| compound | case | method | remark | result |
|---|---|---|---|---|
| 3C-SiC (F-43m) at a substitutional Ga doping level of 4.5×10²⁰/cm³ (0.926% of Si sites) | periodic neutral impurities, r2SCAN lattice of the undoped host, spin-orbit coupling neglected | LAK on r²SCAN geometries | the same calculation in HSE06 missed its lab check | calculated change in the band gap (undoped host with as many holes in jellium) 0.012 eV; optical effective mass (undoped host with as many holes in jellium) 0.687 m_e; unscreened plasma energy (undoped host with as many holes in jellium) 0.948 eV |
| diamond-structure Ge (Fd-3m) in which Bi replaces 1.85% of the atoms (N_Bi = 8.1×10²⁰ cm⁻³) | periodic dopants in charge state q = 0, undoped lattice parameters from r2SCAN, w/o SOC, CB edge taken as Ec(L) | TASK on r²SCAN geometries | the same calculation in HSE06 missed its lab check; the band edge that is followed isn't the host's outermost in this method | calculated change in the band gap (undoped host with as many electrons in jellium) -0.014 eV |
| P-4m2 Si3Ge with 7.5×10²⁰ B atoms/cm³ occupying 2.08% of the Si positions | ordered alloy, periodic array of neutral dopants, site beside 4 Si, at the undoped r2SCAN lattice, site symmetry -42m, no spin-orbit coupling | TASK on r²SCAN geometries | the same calculation in HSE06 missed its lab check; another form is close in energy, and other methods may prefer it | calculated change in the band gap (undoped host with as many holes in jellium) 0.017 eV; optical effective mass (undoped host with as many holes in jellium) 0.316 m_e; unscreened plasma energy (undoped host with as many holes in jellium) 1.81 eV |
| bulk InAs (F-43m) in which Ge substitutes for 6.25% of the As (N_Ge = 1.1×10²¹ cm⁻³) | non-SOC calculation, ordered array of charge-neutral dopants, undoped r2SCAN+rVV10 cell parameters | HSE06 on r²SCAN geometries | this method missed its lab check | calculated change in the band gap (undoped host with as many holes in jellium) -0.011 eV; rise of the absorption edge (undoped host with as many holes in jellium) 0.585 eV; optical effective mass (undoped host with as many holes in jellium) 0.478 m_e; unscreened plasma energy (undoped host with as many holes in jellium) 1.79 eV |
| ZnO (P63mc) with La on 6.25% of the Zn sites (2.6×10²¹ cm⁻³) | periodic array of neutral dopants, at the undoped r2SCAN lattice, no spin-orbit coupling | HSE06 on r²SCAN geometries | this method missed its lab check | calculated change in the band gap (undoped host with as many electrons in jellium) -0.273 eV; rise of the absorption edge (undoped host with as many electrons in jellium) 1.819 eV; optical effective mass (undoped host with as many electrons in jellium) 0.531 m_e; unscreened plasma energy (undoped host with as many electrons in jellium) 2.62 eV |
| F-43m SiGe containing 8.7×10²⁰ cm⁻³ of In_Ge defects (3.7% of Ge sites) | chemically ordered alloy, periodic neutral impurities, r2SCAN lattice of the undoped host, spin-orbit coupling neglected | HSE06 on r²SCAN geometries | this method missed its lab check | calculated change in the band gap (undoped host with as many holes in jellium) -0.012 eV; optical effective mass (undoped host with as many holes in jellium) 0.326 m_e; unscreened plasma energy (undoped host with as many holes in jellium) 1.92 eV |
| aluminum-doped P6₃mc ZnO with 2.08% substitution on the zinc sublattice (8.8×10²⁰ dopant atoms/cm³) | periodic neutral impurities, r2SCAN lattice of the undoped host, spin-orbit coupling neglected | r2SCAN | the same calculation in HSE06 missed its lab check | calculated change in the band gap (undoped host with as many electrons in jellium) -0.018 eV; rise of the absorption edge (undoped host with as many electrons in jellium) 1.162 eV; optical effective mass (undoped host with as many electrons in jellium) 0.437 m_e; unscreened plasma energy (undoped host with as many electrons in jellium) 1.67 eV |
| 4H-SiC:Ga (P63mc, 1.56% of Si sites, [Ga] = 7.6×10²⁰ cm⁻³) | periodically repeated neutral dopants, h site coordinated by 4 C, r2SCAN lattice constants of the pristine host, site symmetry 3m, no SOC | TASK on r²SCAN geometries | the same calculation in HSE06 missed its lab check; another form is close in energy, and other methods may prefer it | calculated change in the band gap (undoped host with as many holes in jellium) 0.020 eV; optical effective mass (undoped host with as many holes in jellium) 1.05 m_e; unscreened plasma energy (undoped host with as many holes in jellium) 0.998 eV |
| bulk InP (F-43m) in which S substitutes for 6.25% of the P (N_S = 1.2×10²¹ cm⁻³) | non-SOC calculation, ordered array of charge-neutral dopants, undoped r2SCAN+rVV10 cell parameters | TASK on r²SCAN geometries | the same calculation in HSE06 missed its lab check | calculated change in the band gap (undoped host with as many electrons in jellium) -0.042 eV |
| GaN (P63mc) with Mg on 1.39% of the Ga sites (6.1×10²⁰ cm⁻³) | periodic array of neutral dopants, at the undoped r2SCAN lattice, no spin-orbit coupling | r2SCAN | the same calculation in HSE06 missed its lab check | calculated change in the band gap (undoped host with as many holes in jellium) 0.015 eV; rise of the absorption edge (undoped host with as many holes in jellium) 0.186 eV; optical effective mass (undoped host with as many holes in jellium) 1.48 m_e; unscreened plasma energy (undoped host with as many holes in jellium) 0.754 eV |
| F-43m GaAs containing 3.4×10²⁰ cm⁻³ of C_As defects (1.56% of As sites) | periodic neutral impurities, r2SCAN lattice of the undoped host, spin-orbit coupling neglected | r2SCAN | the same calculation in HSE06 missed its lab check | calculated change in the band gap (undoped host with as many holes in jellium) 0.003 eV; rise of the absorption edge (undoped host with as many holes in jellium) 0.287 eV; optical effective mass (undoped host with as many holes in jellium) 0.397 m_e; unscreened plasma energy (undoped host with as many holes in jellium) 1.09 eV |
| F-43m SiGe containing 8.7×10²⁰ cm⁻³ of P_Si defects (3.7% of Si sites) | chemically ordered alloy, periodic neutral impurities, r2SCAN lattice of the undoped host, spin-orbit coupling neglected | HSE06 on r²SCAN geometries | this method missed its lab check | calculated change in the band gap (undoped host with as many electrons in jellium) -0.036 eV; optical effective mass (undoped host with as many electrons in jellium) 0.361 m_e; unscreened plasma energy (undoped host with as many electrons in jellium) 1.82 eV |
| heavily antimony-doped Si3Ge (P-4m2) with 12.5% germanium-site substitution (1.5×10²¹ cm⁻³) | chemically ordered alloy, periodic neutral impurities, r2SCAN lattice of the undoped host, spin-orbit coupling neglected | TASK on r²SCAN geometries | the same calculation in HSE06 missed its lab check | calculated change in the band gap (undoped host with as many electrons in jellium) -0.044 eV |
| 3C-SiC (F-43m) with B on 3.12% of the Si sites (1.5×10²¹ cm⁻³) | periodic array of neutral dopants, at the undoped r2SCAN lattice, no spin-orbit coupling | r2SCAN | the same calculation in HSE06 missed its lab check | calculated change in the band gap (undoped host with as many holes in jellium) 0.039 eV; optical effective mass (undoped host with as many holes in jellium) 0.714 m_e; unscreened plasma energy (undoped host with as many holes in jellium) 1.71 eV |
| InAs (F-43m) with Mg on 6.25% of the In sites (1.1×10²¹ cm⁻³) | periodic array of neutral dopants, at the undoped r2SCAN+rVV10 lattice, no spin-orbit coupling | r2SCAN | the same calculation in HSE06 missed its lab check | calculated change in the band gap (undoped host with as many holes in jellium) 0.021 eV; rise of the absorption edge (undoped host with as many holes in jellium) 0.573 eV; optical effective mass (undoped host with as many holes in jellium) 0.504 m_e; unscreened plasma energy (undoped host with as many holes in jellium) 1.74 eV |
| SnO2 (P42/mnm) with H on 2.08% of the O sites (1.1×10²¹ cm⁻³) | periodic array of neutral dopants, at the undoped r2SCAN lattice, no spin-orbit coupling | HSE06 on r²SCAN geometries | this method missed its lab check | calculated change in the band gap (undoped host with as many electrons in jellium) -0.113 eV; rise of the absorption edge (undoped host with as many electrons in jellium) 1.437 eV; optical effective mass (undoped host with as many electrons in jellium) 0.377 m_e; unscreened plasma energy (undoped host with as many electrons in jellium) 2.05 eV |